{"compound": "HAsO2", "space_group": "P21", "method": "r2SCAN+D4", "atomic volume [Å3/atom]": 13.8}
{"compound": "NaDyPb2", "space_group": "P4/mmm", "method": "r2SCAN meta-GGA", "atomic volume [Å3/atom]": 27.0}
{"compound": "Ca8Si19O40F12", "space_group": "P1", "method": "r2SCAN meta-GGA", "atomic volume [Å3/atom]": 13.7}
{"compound": "Cu2YLiP2", "space_group": "P-3m1", "method": "DFT (PBEsol)", "atomic volume [Å3/atom]": 14.5}